First-principles data

With harmonic transition-state theory on optB88-vdW//rev-vdW-DF2, we obtain for the dissociation of adsorbed NH3 into adsorbed NH2 and H on CO-precovered Mo(110) (7.1 CO per nm²) (simulation cell of 1.12 nm² in the surface plane) (remark: the same calculation in rev-vdW-DF2 missed its lab check on clean surfaces' barriers; the layer rearranges into a higher form than its reference, and a lower one may exist; any barrier to entering the layer is left out) a decadic logarithm of the reactive sticking coefficient at 300 °C in the absence of blocking by the layer of -0.1. Calculations on the reaction HCOOH* → HCO* + OH* on Ru(0001) precovered with 1.9 (Cp) per nm² (simulation cell of 1.59 nm² in the surface plane) with harmonic transition-state theory on r²SCAN+rVV10//rev-vdW-DF2 (remark: the same calculation in rev-vdW-DF2 missed its lab check on clean surfaces' barriers; any barrier to entering the layer is left out; may be too fast, as any rise to the separated fragments isn't counted; a reactant or product has no intact minimum) yield a decadic logarithm of the reactive sticking coefficient at 300 °C in the absence of blocking by the layer of 0.0.